DFT results

rev-vdW-DF2 predicts that W2SnS4Se2 [P1] has a cell length a of 3.339 Å, a unit-cell parameter b of 6.470 Å, a c of 9.207 Å, a density of 6.910 g/cm^3, a mean nearest-neighbour distance of 2.471 Å and an average distance from S to its 3 nearest neighbors of 2.517 Å.